Simulation summary

SnGe6C (space group P3m1), +2.25% uniaxial strain along [0001] by GFN1-xTB (tight binding) → D(E) averaged from about 0.2 eV below to about 0.2 eV above E_F 0.306 states/eV per atom, energy difference ΔE with respect to the unstrained lattice 4.450 meV per atom, σ_uniaxial (tensile > 0) 2.712 GPa
Ba2AuN (space group R-3m) by HSE06 (remark: doubtful) → conduction-band effective mass 0.27 m0
Li2AuCuTe2 (space group P-6m2) by mTASK → D(E) averaged from about 0.2 eV below to about 0.2 eV above E_F 0.018 states/eV per atom
TaRuN2 (space group P321) by PBEsol → D(E) averaged from about 0.4 eV below to about 0.4 eV above E_F 0.552 states/eV per atom